DFT results

[r2SCAN+rVV10] amorphous Si2N2O, one Ar atom, at one cell's bottleneck, in a ring of 6 Si, 5 N and 1 O atoms, centred 1.56 Å from the nearest atom of the undisturbed glass, closest contact Ar to O 2.23 Å, at the transition state (remark: a learned potential made the glass): Bader atomic charge Q(Ar) = -0.08 e, maximum displacement magnitude among the glass matrix atoms = 0.73 Å, strain energy stored in the glass = 2.29 eV
[PBEsol on HSE06 geometries] elemental silicon, Tl_Si, charge 0, spin 1/2, about C3v symmetry, nucleus: Si with 4 Si at 2.35 to 2.36 Å, 7.89 Å from the atom with the most spin, mean of 3 alike (remark: probably depends on the cell's size): spin density integrated over the atom's Voronoi cell = 0.010 electrons
[transition-state theory on r2SCAN+rVV10] atomic boron (one atom) on a free-standing pristine two-layer sheet of hexagonal SiO2 (remark: not checked against measurements; rough, by a factor of ten or more; no tunnelling): decadic logarithm of the rate coefficient in s⁻¹ for surmounting the through-sheet barrier from the landing site at 25 °C = 9.0, log10 of the prefactor for crossing the barrier through the sheet in s⁻¹ (from where it lands, 25 °C) = 12.4, decadic logarithm of the rate coefficient in s⁻¹ for surmounting the through-sheet barrier from the landing site at 400 °C = 10.9, log10 of the prefactor for crossing the barrier through the sheet in s⁻¹ (from where it lands, 400 °C) = 12.4
[r2SCAN] wolfram [Im-3m], In_W: defect relaxation volume (216-site supercell) = 3.5 Å3, nearest defect atom–W distance = 2.81 Å, net atomic charge of the In defect atom from Bader analysis = 0.11 e
[HSE06 ΔSCF on r2SCAN+rVV10 geometries] amorphous Al2O3 surface with OH at an areal density of 7.2 nm⁻², Mo atom (in C8H25MoN4; bonded to 4 N, and to O of the surface) of reacted Mo(NMe2)4 (turned into C8H25MoN4 (with H from the slab, on O)), coverage 0.90 per nm² (remark: not checked against measurements; one small patch, and a learned potential made the glass; the surface is metastable, as it has a lower form; other products may be lower; less sure for a transition metal in a compound): core-level Mo 3d5/2 binding-energy shift (relative to Mo bonded to 4 N in gaseous Mo(NMe2)4) = 1.14 eV
[LAK] Ru on Al's site in a stack of amorphous Al2O3 between Ru(0001) electrodes, 2.0 Å from the electrode's outer plane at interface 1, at a site bonded to 3 O + 2 Ru, 10.5×10¹³ per cm² (remark: one site in one model; far spins add noise; not checked against measurements): formation energy at the electrode's Fermi level (against hcp Ru and fcc Al) = 4.06 eV
[ωB97X-D3(BJ)] gaseous MgCp(SMe)⁻, doublet, anion of: (cyclopentadienyl)(methanethiolato)magnesium: net Hirshfeld charge on the Mg atom = 0.11 e, Hirshfeld (stockholder) charge of coordinated cyclopentadienyl = -0.56 e, Hirshfeld charge on the methanethiolato ligand = -0.55 e, integrated spin density on the Mg atom (Hirshfeld partitioning) = 0.71, Hirshfeld spin density on the cyclopentadienyl ligand = 0.14, Hirshfeld spin population on the methanethiolato ligand = 0.15
[r2SCAN] Al impurity at the hcp Ru (11-21)[1-100] symmetric tilt GB, substituting for Ru, 1.19 solute atoms per nm²: minimum Al-Ru internuclear distance = 2.53 Å, q_Bader(Al solute) = 2.03 e, expansion normal to the boundary relative to the clean boundary = -0.01 Å
[HSE06 (partly with r2SCAN force constants) + T-matrix and Boltzmann transport] 4H-SiC [P63mc], In on Si's site, 4H polytype, hexagonal (h) Si site, charge -1, no free-carrier scattering, 1e20 defects/cm³, averaged over directions (remark: the same calculation in r2SCAN missed its lab check on dopants that give free carriers; the defect's scattering is probably a little low; from a small supercell, whose images affect the defect strongly): lattice thermal conductivity κ_L at 300 K including only the force-constant perturbation of the defect = 346 W m-1 K-1
[transition-state theory on PBE0-D3(BJ)] gas-phase reaction AsH3 + NH3 → AsH2(NH2) + H2 (remark: not checked against measurements; the barrier from the reactants' complex may be much higher): log10 k_eff (s⁻¹) per molecule at 100 Pa co-reactant pressure and 200 °C = -22.0, log10 k_eff (s⁻¹) per molecule at 100 Pa co-reactant pressure and 300 °C = -17.6, log10 k_eff (s⁻¹) per molecule at 100 Pa co-reactant pressure and 400 °C = -14.4
[LDA] Gd-doped antipolar orthorhombic Pbca Hf0.5Zr0.5O2 with 6.25% Gd on the cation sites and 1.56% charge-compensating O vacancies on the O sites, clamped to the polar phase's (111) plane at +1% biaxial strain, in its own lowest orientation, one quasi-random Hf15Zr15Gd2O63 cell (remark: not checked against measurements; 4f levels left out): calculated E_g (counting any defect levels) = 3.54 eV
[harmonic transition-state theory on r2SCAN+rVV10//rev-vdW-DF2] the reaction Me-amd* + CH3CH2OH* → HMe-amd* + CH3CH2O* on Rh(111), HMe-amd: N,N'-dimethylacetamidine, Me-amd: N,N'-dimethylacetamidinate (remark: the same calculation in rev-vdW-DF2 missed its lab check on barriers; the slab's lower magnetic state isn't used): log10 k_fwd (s⁻¹ per site, unit coverages) at 200 °C = 9.7, log10 k_fwd (s⁻¹ per site, unit coverages) at 300 °C = 9.8, log10 k_fwd (s⁻¹ per site, unit coverages) at 400 °C = 9.9, log10 of the reverse rate coefficient in s⁻¹ per surface site at 300 °C, for unit coverages of the reacting species = 9.9
[r2SCAN+rVV10//rev-vdW-DF2] surface-bound TiF on silicon-terminated C54-TiSi2(111) (remark: the same calculation in rev-vdW-DF2 missed its lab check): ΔE_f (vs. Ti(s), HF(g), H2(g)) = -2.52 eV
[r2SCAN+rVV10//rev-vdW-DF2] the reaction CHCHCHCHCH* → CHCHCH* + C2H2* on Cu(111) (remark: not checked against measurements): energy change of the surface reaction, each species adsorbed on its own = 0.67 eV
[r2SCAN+rVV10] (0001)-oriented wurtzite Zn0.67Mg0.33O between short-circuited niobium-terminated NbN(111) electrodes, 8 cation planes thick, ordered alloy with zigzag chains of the rarer cation, rock-salt NbN strained to fit the film, single domain (remark: the same calculation in HSE06 missed its lab check; an interface reacted; carriers spilled into the film in r2SCAN+rVV10, so barriers and fields reflect a pinned band edge, not the interface): conduction-band offset from the electrode Fermi level (P away from the interface) = -0.03 eV, Φ_n (P pointing toward the interface) = -0.77 eV, depth of the valence-band maximum below the electrode Fermi level (P away from the interface) = 2.20 eV, p-type Schottky barrier with polarisation pointing towards the interface = 2.94 eV
[HSE06] monoclinic gallium sesquioxide, C_O-C_O complex, in its lowest form at each charge (remark: not checked against measurements): charge-state -1 relaxation volume, Fermi level pinned to the valence band edge = 8.2 Å3, relaxation volume of the defect with charge -1, electron chemical potential at the CBM = 0.8 Å3
[r2SCAN] amorphous InGaZnO4 generated with a cooling rate of 3 K/ps, O atom (bonded to 2 In, 1 Ga and 1 Zn; 3.91 Å from the defect) at interstitial H (charge -1; as H on metal; nearest metals Zn at 1.6 Å, Ga at 2.0 Å, Zn at 2.2 Å, Zn at 2.8 Å and Ga at 2.9 Å) (remark: such values missed their lab check; a learned potential made the glass; usually not the lowest form at this charge): ¹⁷O NMR quadrupolar coupling parameter C_Q = 2.80 MHz, quadrupole asymmetry parameter η = 0.64
[r2SCAN] Mg substituting for Al at the (101)[010] symmetric tilt grain boundary in θ-CuAl2, most stable site, one solute atom per 0.92 nm² (remark: a lower structure of the clean boundary exists): shortest Mg-Cu distance from the solute = 2.66 Å, shortest Mg-Al distance from the solute = 2.99 Å, Bader charge of solute Mg = 1.58 e, V_Vor(Mg solute) = 17.4 Å3
[rev-vdW-DF2] CH3C(CH2)O adsorbed on N/Ti-terminated TiN(100): smallest bond length between C of the adsorbate and Ti of the surface = 2.55 Å, smallest bond length between O of the adsorbate and Ti of the surface = 2.01 Å, maximum C–H bond distance in the adsorbate = 1.10 Å, length of the longest C-C bond within the adsorbed species = 1.51 Å, internal C-O bond length of the adsorbate = 1.31 Å
[DD-RSH-CAM] WO3 [P21/c], Gd on W's site (remark: 4f levels left out): charge-state transition level (1−/3−) referenced to the VBM = 2.29 eV, charge-state transition level (1−/3−) under the CBM = 1.60 eV
[LAK on r2SCAN geometries] Bi-doped SnO2 (P42/mnm, 6.25% of Sn sites substituted, 1.7×10²¹ cm⁻³), periodic array of neutral dopants, at the undoped r2SCAN lattice, no spin-orbit coupling (remark: not checked against measurements; its carriers are neither clearly free nor bound): calculated minority-spin in-gap impurity band centroid above the valence band edge = 2.15 eV, calculated lower edge of the spin-down (minority) in-gap impurity band relative to E_V = 1.48 eV, calculated energy from the top of the valence band to the top of the minority-spin impurity band within the bandgap = 2.33 eV, minority-spin in-gap impurity band filling = 1 %, fraction of the minority-spin in-gap impurity band localized on Bi = 31 %, projection of the spin-down (minority) in-gap impurity band onto the atoms adjacent to Bi = 45 %
[HSE06 on r2SCAN+rVV10 geometries] isolated slab with 6 metal-atom layers built from bulk P21/c HfO2 in the (010) orientation, with 4 H2O taken up on each face per 26 Å² cell (remark: not checked against measurements; some molecules are loosely bound and turn easily; sensitive to the arrangement of H; the k-mesh can miss a band edge): average ionization potential of the two surfaces = 6.45 eV, electron affinity averaged over both surfaces = 0.92 eV, calculated E_g (counting any surface states) = 5.53 eV
[r2SCAN-D4//ωB97X-D3(BJ)] the gas-phase ion-pair formation e⁻ + SeCl(OiPr) → SeCl⁻ + OiPr⁺ (rearranged) + e⁻ (remark: not checked against measurements): thermodynamic energy threshold E_thr at 0 K = 5.63 eV
[r2SCAN] interstitial H at the Σ3 (112)[1-10] symmetric tilt grain boundary in L12 Al3Sc, 0.61 solute atoms per nm² (remark: not checked against measurements): most-stable-site segregation energy, bulk Al3Sc same-site reference, negative when bound = -0.74 eV